Computed values

perovskite BaZrO3 with 2 Na substituting for Ba and 1 O vacancy per 8 formula units, most stable arrangement identified, unstressed, Pmm2 (No. 25)
functional: r²SCAN+rVV10
remark: not checked against measurements
mean bond length of Ba: 2.906 Å
shortest bond of Ba: 2.781 Å
effective coordination number of Ba: 11.0
largest displacement of Ba from its ideal site: 0.11 Å
mean bond length of Na: 2.701 Å
shortest bond of Na: 2.528 Å

(Nb, N) co-substituted perovskite BaTiO3 (1 Nb on Ti sites and 1 N on O sites per 8 formula units), lowest-energy arrangement identified, zero stress, space group Cm (No. 8)
functional: r²SCAN+rVV10
remark: not checked against measurements
mean bond length of Ba: 2.841 Å
shortest bond of Ba: 2.755 Å
effective coordination number of Ba: 11.8
largest displacement of Ba from its ideal site: 0.14 Å
mean bond length of Ti: 1.948 Å
shortest bond of Ti: 1.842 Å

cell of 16 SrO formula units in the NaCl structure with 8 Ba substituting for Sr, one SQS realization, zero-stress geometry, s.g. P1
functional: r²SCAN+rVV10
remark: not checked against measurements
mean bond length of Ba: 2.709 Å
shortest bond of Ba: 2.647 Å
effective coordination number of Ba: 5.9
largest displacement of Ba from its ideal site: 0.06 Å
mean bond length of Sr: 2.624 Å
shortest bond of Sr: 2.569 Å